Task: estimate the PBEsol result for randomly placed Si atoms on Zr sites in ZrSi2 (Cmcm) (2.9 per 100 lattice sites, or 9% of the Zr sites) (remark: many defects may have changed form on relaxing).
Answer: closest Zr···Zr contact 3.51 Å, smallest separation between any zirconium atom and its nearest silicon neighbour 2.65 Å and closest Si···Si contact 2.33 Å